Calculated properties

* amorphous InGaO_x (In/Ga = 3/1), O atom (bonded to 2 In and 1 Ga; 3.75 Å from the defect) at interstitial H (charge -1; as a hydroxyl; nearest metals In at 2.7 Å, In at 2.7 Å, In at 2.7 Å, Ga at 2.8 Å and In at 3.2 Å): LAK on r2SCAN geometries (remark: such values missed their lab check; a learned potential made the glass; metals trap two of the electrons, and in HSE06 such forms are almost never as stable as charge +1; includes a lasting rearrangement of the glass) electric quadrupole coupling constant C_Q of the O-17 nucleus 2.94 MHz
* reaction cyclo[CH(SiH)CHCHCHCH]* → (Cp)* + SiH* on Ni/Si-terminated NiSi(010) (axes b < a < c): rev-vdW-DF2 length of the breaking Si-C bond in the transition state 2.58 Å, magnitude of the TS imaginary frequency with the slab atoms held fixed 289 cm⁻¹, transition-state net Bader charge of the adsorbate -1.01 e, ΔE_ZPE‡ for the forward reaction -0.06 eV